In2Al3P4Sb (R3m) by PET-OMat-S (machine-learned potential) -> VRH shear modulus G 32.76 GPa, polycrystalline Young's modulus (Hill) 83.72 GPa, single-crystal elastic constant C11 109.5 GPa, single-crystal elastic constant C12 39.36 GPa, single-crystal elastic constant C13 35.83 GPa, single-crystal elastic constant C33 125.1 GPa